{"formula": "monoclinic HfS4Zr", "sg": "C2/m, No. 12", "case": "-3% uniaxial strain along [010]", "xc": "r²SCAN+D3(BJ)", "theoretical smallest direct gap [eV]": 1.048}